Within r2SCAN+rVV10, I41/amd TiO2 (anatase) as a freestanding (001) slab 4 cation layers thick (adsorbate-free) (remark: not checked against measurements; these methods wrongly put other TiO2 phases below rutile) is found to have an energy above the bulk P42/mnm rutile phase of 599.5 meV per cation and an E_rel of the parent bulk (ref. bulk rutile, P42/mnm) of -4.3 meV per cation.